Computed values

At the WC level, the (001) surface of cubic AuSnSb [P2_13] (10.0 Å thin film) shows a mean density of states in a window of roughly ±0.2 eV centred on E_F of 0.350 states/eV per atom.
According to r²SCAN, the (110) surface of tetragonal ordered Mg0.8Zn0.2Cu [P4/mmm] (6.5 Å thin film) (remark: doubtful) has a mean density of states in a window of roughly ±0.2 eV centred on E_F of 0.302 states/eV per atom.
According to vdW-DF-cx, the (110) surface of Y5PtTe4 [I4/mmm] (11.9 Å film) has a mean density of states in a window of roughly ±0.2 eV centred on E_F of 0.628 states/eV per atom.
According to r²SCAN, the (11-20) surface of rhombohedral BaIrNiCu [R3m] (4.2 Å thin film) has a mean density of states in a window of roughly ±0.2 eV centred on E_F of 0.620 states/eV per atom, a spin polarisation in the vicinity of the Fermi level of -51.79 % and a maximum spin magnetic moment on a single atom of 0.623 Bohr magnetons.
According to LDA, the (110) surface of tetragonal Ni3CuAl2 [P4/mmm] (6.1 Å thin film) has a mean density of states in a window of roughly ±0.2 eV centred on E_F of 0.461 states/eV per atom.
According to GGA-PBEsol, the (101) surface of tetragonal W2Co [I4/mcm] (3.7 Å thin film) has a mean density of states in a window of roughly ±0.2 eV centred on E_F of 1.296 states/eV per atom.
According to GGA-PBEsol, the (11-20) surface of rhombohedral MoNi2Si3 [R3m] (5.6 Å thin film) has a mean density of states in a window of roughly ±0.2 eV centred on E_F of 0.814 states/eV per atom.
At the GGA-PBEsol level, tetragonal ZrVSb [I4/mmm] shows a mean density of states in a window of roughly ±0.2 eV centred on E_F of 0.630 states/eV per atom, a VRH shear modulus G of 50.75 GPa, a Hill Young's modulus E_H of 135.6 GPa, a second-order elastic constant C11 of 166.1 GPa, a second-order elastic constant C12 of 117.9 GPa and a second-order elastic constant C13 of 112.0 GPa.